According to r²SCAN, the (001) surface of YNiAl3 (space group #62) (terminated by Y over Al) has a vacuum work function of 2.91 eV.
According to r²SCAN, the (211) surface of WAl12 (space group Im-3) (ending in 2 Al over Al) has a vacuum work function of 4.17 eV.
At the r²SCAN level, the (100) surface of Co2TiGa (space group Fm-3m) (ending in half a plane of Co over TiGa) shows a vacuum work function of 4.21 eV.
At the r²SCAN level, the (110) surface of cubic Laves phase ScIr2 (terminated by a half-occupied layer of Ir over ScIr) shows a vacuum work function of 4.42 eV.
According to r²SCAN, the (100) surface of Zr5BN4 (space group #87) (terminated by ZrN over ZrN, ZrN and ZrB) has a vacuum work function of 2.18 eV.
According to r²SCAN, the (111) surface of half-Heusler MgCuSb (terminated by Mg over Cu) has a vacuum work function of 3.84 eV.
According to r²SCAN, the (001) surface of RbHg2 (space group #74) (terminated by 2 Hg over Rb) has a vacuum work function of 2.92 eV.
According to r²SCAN, the (101) surface of Ba2TaO4 (space group I4/mmm) (ending in O over Ba) has a vacuum work function of 0.96 eV.
At the r²SCAN level, the (001) surface of EuNiGe2 (space group Cmcm) (ending in EuNiGe2 over EuNiGe2) shows a vacuum work function of 3.86 eV.
According to r²SCAN, the (10-11) surface of Ta14AuS2 (space group #148) (terminated by Ta over Ta and S) has a vacuum work function of 4.18 eV.
At the r2SCAN+rVV10 level, the (116) surface of BaPt2P (space group #141) (terminated by BaPtP over Pt) shows a vacuum work function of 3.11 eV.
At the r²SCAN level, the (100) surface of CoAs2 (space group #14) (terminated by As over Co) shows a vacuum work function of 5.02 eV.
At the r²SCAN level, the (021) surface of EuNi5As3 (space group Cmcm) (ending in Ni over Eu) shows a vacuum work function of 3.73 eV.
According to r²SCAN, the (001) surface of Cu3AsSe3S (space group Cm) (ending in half a plane of Cu over SeS) has a vacuum work function of 4.94 eV.
At the r²SCAN level, the (001) surface of BaMn2Ge2 (space group #139) (terminated by a half-occupied layer of Ba over Ge) shows a vacuum work function of 1.60 eV.
According to r2SCAN+rVV10, the (100) surface of La2RhBi4 (space group #115) (terminated by LaRhBi2 over LaBi2) has a vacuum work function of 3.83 eV.
According to r²SCAN, the (010) surface of AgAu3Zn2 (space group #65) (terminated by AgAu over Zn) has a vacuum work function of 4.75 eV.
At the r²SCAN level, the (10-1) surface of double perovskite Sr2CaReO6 (terminated by O over O and O) shows a vacuum work function of 3.83 eV.
At the r2SCAN+rVV10 level, the (001) surface of Ba3Mg2Sb4 (space group #12) (terminated by Ba over Sb) shows a vacuum work function of 3.40 eV.
According to r²SCAN, the (101) surface of MgCo2B2 (space group #139) (terminated by Co over B) has a vacuum work function of 4.32 eV.
According to r²SCAN, the (01-12) surface of Cu3O2 (space group #166) (terminated by Cu over O) has a vacuum work function of 5.67 eV.
According to r²SCAN, the (100) surface of TiCr2 (space group Fd-3m) (ending in Ti over 2 Cr) has a vacuum work function of 3.70 eV.
According to r²SCAN, the (110) surface of V2NiRh3 (space group #65) (terminated by a half-occupied layer of Ni over Rh) has a vacuum work function of 4.50 eV.
At the r²SCAN level, the (10-11) surface of CaPd5 (space group #191) (terminated by Pd over Pd and Pd) shows a vacuum work function of 4.57 eV.